Simulation summary

ZrCuGe2 (P4/nmm) by DFT (r2SCAN) → square root of the c-axis mean-square displacement (MSD) of Zr at 298 K 0.064 Å, rms vibrational amplitude of zirconium in a direction perpendicular to c at 298 K 0.064 Å, square root of the c-axis mean-square displacement (MSD) of Cu at 298 K 0.084 Å, rms vibrational amplitude of copper in a direction perpendicular to c at 298 K 0.082 Å, square root of the c-axis mean-square displacement (MSD) of Ge at 298 K 0.082 Å, rms vibrational amplitude of germanium in a direction perpendicular to c at 298 K 0.071 Å
SrZnAsO (P-3m1) by DFT (r2SCAN) → square root of the c-axis mean-square displacement (MSD) of Sr at 298 K 0.082 Å, rms vibrational amplitude of strontium in a direction perpendicular to c at 298 K 0.088 Å, square root of the c-axis mean-square displacement (MSD) of Zn at 298 K 0.091 Å, rms vibrational amplitude of zinc in a direction perpendicular to c at 298 K 0.096 Å, square root of the c-axis mean-square displacement (MSD) of As at 298 K 0.081 Å, rms vibrational amplitude of arsenic in a direction perpendicular to c at 298 K 0.089 Å
HgB4O7 (Pmn21) by DFT (r2SCAN) → rms displacement u_rms of O along [100] at T = 298 K 0.065 Å, rms displacement of O along the b axis at 298 K 0.070 Å, square root of the c-axis mean-square displacement (MSD) of O at 298 K 0.066 Å
MgIn2(BO3)2 (P-1) by DFT (r2SCAN) → rms displacement u_rms of B along [100] at T = 298 K 0.074 Å, rms displacement of B along the b axis at 298 K 0.084 Å, square root of the c-axis mean-square displacement (MSD) of B at 298 K 0.091 Å, rms displacement u_rms of O along [100] at T = 298 K 0.081 Å, rms displacement of O along the b axis at 298 K 0.088 Å, square root of the c-axis mean-square displacement (MSD) of O at 298 K 0.110 Å
Mo3S4 (P-1) by DFT (r2SCAN) → rms displacement u_rms of Mo along [100] at T = 298 K 0.061 Å, rms displacement of Mo along the b axis at 298 K 0.060 Å, square root of the c-axis mean-square displacement (MSD) of Mo at 298 K 0.059 Å, rms displacement u_rms of S along [100] at T = 298 K 0.065 Å, rms displacement of S along the b axis at 298 K 0.068 Å, square root of the c-axis mean-square displacement (MSD) of S at 298 K 0.066 Å
NaAlO2 (P41212) by DFT (r2SCAN) → square root of the c-axis mean-square displacement (MSD) of Na at 298 K 0.099 Å, rms vibrational amplitude of sodium in a direction perpendicular to c at 298 K 0.139 Å, square root of the c-axis mean-square displacement (MSD) of Al at 298 K 0.071 Å, rms vibrational amplitude of aluminum in a direction perpendicular to c at 298 K 0.075 Å, square root of the c-axis mean-square displacement (MSD) of O at 298 K 0.086 Å, rms vibrational amplitude of oxygen in a direction perpendicular to c at 298 K 0.102 Å
ScTi2N3 (Immm) by DFT (r2SCAN) → rms displacement u_rms of Sc along [100] at T = 298 K 0.051 Å, rms displacement of Sc along the b axis at 298 K 0.049 Å, square root of the c-axis mean-square displacement (MSD) of Sc at 298 K 0.054 Å, rms displacement u_rms of Ti along [100] at T = 298 K 0.058 Å, rms displacement of Ti along the b axis at 298 K 0.062 Å, square root of the c-axis mean-square displacement (MSD) of Ti at 298 K 0.055 Å
C2H6ClCuSe (P2_1/c) by r2SCAN+rVV10 → rms displacement u_rms of Cu along [100] at T = 298 K 0.186 Å, rms displacement of Cu along the b axis at 298 K 0.166 Å, square root of the c-axis mean-square displacement (MSD) of Cu at 298 K 0.164 Å, rms displacement u_rms of C along [100] at T = 298 K 0.188 Å, rms displacement of C along the b axis at 298 K 0.187 Å, square root of the c-axis mean-square displacement (MSD) of C at 298 K 0.175 Å
RbBa4Sb3O (I4/mcm) by r2SCAN+rVV10 → square root of the c-axis mean-square displacement (MSD) of Rb at 298 K 0.212 Å, rms vibrational amplitude of rubidium in a direction perpendicular to c at 298 K 0.124 Å, square root of the c-axis mean-square displacement (MSD) of Ba at 298 K 0.112 Å, rms vibrational amplitude of barium in a direction perpendicular to c at 298 K 0.119 Å, square root of the c-axis mean-square displacement (MSD) of Sb at 298 K 0.119 Å, rms vibrational amplitude of antimony in a direction perpendicular to c at 298 K 0.113 Å
BaAl2Te4 (P4/nbm) by r2SCAN+rVV10 → square root of the c-axis mean-square displacement (MSD) of Ba at 298 K 0.152 Å, rms vibrational amplitude of barium in a direction perpendicular to c at 298 K 0.119 Å, square root of the c-axis mean-square displacement (MSD) of Al at 298 K 0.099 Å, rms vibrational amplitude of aluminum in a direction perpendicular to c at 298 K 0.124 Å, square root of the c-axis mean-square displacement (MSD) of Te at 298 K 0.110 Å, rms vibrational amplitude of tellurium in a direction perpendicular to c at 298 K 0.122 Å
MgCrBO4 (Pnma) by r2SCAN+U → rms displacement u_rms of Mg along [100] at T = 298 K 0.062 Å, rms displacement of Mg along the b axis at 298 K 0.068 Å, square root of the c-axis mean-square displacement (MSD) of Mg at 298 K 0.068 Å, rms displacement u_rms of Cr along [100] at T = 298 K 0.058 Å, rms displacement of Cr along the b axis at 298 K 0.052 Å, square root of the c-axis mean-square displacement (MSD) of Cr at 298 K 0.051 Å
SrYO(BO3) (Pnma) by DFT (r2SCAN) → rms displacement u_rms of B along [100] at T = 298 K 0.074 Å, rms displacement of B along the b axis at 298 K 0.082 Å, square root of the c-axis mean-square displacement (MSD) of B at 298 K 0.076 Å, rms displacement u_rms of O along [100] at T = 298 K 0.081 Å, rms displacement of O along the b axis at 298 K 0.100 Å, square root of the c-axis mean-square displacement (MSD) of O at 298 K 0.088 Å
Na3POS3 (Cmc21) by DFT (r2SCAN) → rms displacement u_rms of O along [100] at T = 298 K 0.125 Å, rms displacement of O along the b axis at 298 K 0.139 Å, square root of the c-axis mean-square displacement (MSD) of O at 298 K 0.105 Å, rms displacement u_rms of S along [100] at T = 298 K 0.130 Å, rms displacement of S along the b axis at 298 K 0.129 Å, square root of the c-axis mean-square displacement (MSD) of S at 298 K 0.142 Å
Ca5Ir3O12 (P-62m) by DFT (r2SCAN) → square root of the c-axis mean-square displacement (MSD) of Ca at 298 K 0.069 Å, rms vibrational amplitude of calcium in a direction perpendicular to c at 298 K 0.080 Å, square root of the c-axis mean-square displacement (MSD) of Ir at 298 K 0.049 Å, rms vibrational amplitude of iridium in a direction perpendicular to c at 298 K 0.057 Å, square root of the c-axis mean-square displacement (MSD) of O at 298 K 0.071 Å, rms vibrational amplitude of oxygen in a direction perpendicular to c at 298 K 0.077 Å
SrLaMnTaO6 (Pc) by r2SCAN+U → rms displacement u_rms of Sr along [100] at T = 298 K 0.083 Å, rms displacement of Sr along the b axis at 298 K 0.086 Å, square root of the c-axis mean-square displacement (MSD) of Sr at 298 K 0.083 Å, rms displacement u_rms of La along [100] at T = 298 K 0.079 Å, rms displacement of La along the b axis at 298 K 0.080 Å, square root of the c-axis mean-square displacement (MSD) of La at 298 K 0.079 Å
Ca2BiCrO6 (Cmc2_1) by r2SCAN+U → rms displacement u_rms of Cr along [100] at T = 298 K 0.092 Å, rms displacement of Cr along the b axis at 298 K 0.080 Å, square root of the c-axis mean-square displacement (MSD) of Cr at 298 K 0.072 Å, rms displacement u_rms of O along [100] at T = 298 K 0.105 Å, rms displacement of O along the b axis at 298 K 0.107 Å, square root of the c-axis mean-square displacement (MSD) of O at 298 K 0.097 Å
TaOF3 (tantalum oxide trifluoride) (Cmcm) by r2SCAN+rVV10 → rms displacement u_rms of Ta along [100] at T = 298 K 0.093 Å, rms displacement of Ta along the b axis at 298 K 0.057 Å, square root of the c-axis mean-square displacement (MSD) of Ta at 298 K 0.057 Å, rms displacement u_rms of O along [100] at T = 298 K 0.117 Å, rms displacement of O along the b axis at 298 K 0.088 Å, square root of the c-axis mean-square displacement (MSD) of O at 298 K 0.078 Å
CaLa2RhO6 (P2_1/c) by DFT (r2SCAN) → rms displacement u_rms of Ca along [100] at T = 298 K 0.070 Å, rms displacement of Ca along the b axis at 298 K 0.072 Å, square root of the c-axis mean-square displacement (MSD) of Ca at 298 K 0.073 Å, rms displacement u_rms of La along [100] at T = 298 K 0.077 Å, rms displacement of La along the b axis at 298 K 0.074 Å, square root of the c-axis mean-square displacement (MSD) of La at 298 K 0.080 Å
AgBi2F12 (P-1) by r2SCAN+rVV10 → rms displacement u_rms of Ag along [100] at T = 298 K 0.131 Å, rms displacement of Ag along the b axis at 298 K 0.126 Å, square root of the c-axis mean-square displacement (MSD) of Ag at 298 K 0.125 Å, rms displacement u_rms of Bi along [100] at T = 298 K 0.128 Å, rms displacement of Bi along the b axis at 298 K 0.126 Å, square root of the c-axis mean-square displacement (MSD) of Bi at 298 K 0.117 Å
Cs2AgI3 (Pnma) by r2SCAN+rVV10 → rms displacement u_rms of I along [100] at T = 298 K 0.176 Å, rms displacement of I along the b axis at 298 K 0.190 Å, square root of the c-axis mean-square displacement (MSD) of I at 298 K 0.180 Å
AgMg2GaTe4 (I-42m) by r2SCAN+rVV10 → square root of the c-axis mean-square displacement (MSD) of Te at 298 K 0.130 Å, rms vibrational amplitude of tellurium in a direction perpendicular to c at 298 K 0.127 Å
ordered Sr2CuW0.5Mo0.5O6 (P4/m) by DFT (r2SCAN) → square root of the c-axis mean-square displacement (MSD) of Sr at 298 K 0.097 Å, rms vibrational amplitude of strontium in a direction perpendicular to c at 298 K 0.086 Å, square root of the c-axis mean-square displacement (MSD) of Cu at 298 K 0.091 Å, rms vibrational amplitude of copper in a direction perpendicular to c at 298 K 0.061 Å, square root of the c-axis mean-square displacement (MSD) of W at 298 K 0.063 Å, rms vibrational amplitude of tungsten in a direction perpendicular to c at 298 K 0.058 Å
Ba2SiO4 (dibarium silicate) (P2_1/m) by DFT (r2SCAN) → rms displacement u_rms of Ba along [100] at T = 298 K 0.099 Å, rms displacement of Ba along the b axis at 298 K 0.110 Å, square root of the c-axis mean-square displacement (MSD) of Ba at 298 K 0.098 Å, rms displacement u_rms of Si along [100] at T = 298 K 0.088 Å, rms displacement of Si along the b axis at 298 K 0.090 Å, square root of the c-axis mean-square displacement (MSD) of Si at 298 K 0.094 Å
AgVOF4 (P2_1/c) by DFT (r2SCAN) → rms displacement u_rms of O along [100] at T = 298 K 0.169 Å, rms displacement of O along the b axis at 298 K 0.171 Å, square root of the c-axis mean-square displacement (MSD) of O at 298 K 0.180 Å, rms displacement u_rms of F along [100] at T = 298 K 0.169 Å, rms displacement of F along the b axis at 298 K 0.183 Å, square root of the c-axis mean-square displacement (MSD) of F at 298 K 0.169 Å